DFT results

At the r²SCAN level, CaPbTe<sub>2</sub> in P4/mmm, no. 123 shows a shear modulus (VRH average) of 24.87 GPa, an E<sub>VRH</sub> of 62.18 GPa, an elastic stiffness coefficient c<sub>11</sub> of 74.11 GPa, an elastic stiffness coefficient c<sub>12</sub> of 38.80 GPa and an elastic stiffness coefficient c<sub>13</sub> of 11.16 GPa.